DFT results

crystal, symmetry, system, functional, remark, result
SnGeSe3, "P-31m, #162", -, r2SCAN+rVV10, -, a-axis length 6.675 Å; mass density 5.469 g/cm^3; mean nearest-neighbor separation 2.468 Å; mean interlayer spacing ⟨d⟩ 6.740 Å
InAl2, "P-3m1, #164", "cadmium on the aluminum site (Cd_{Al}), 1 out of 18", SCAN, doubtful: it includes the strain energy of another functional's geometry, substitutional energy 0.06 eV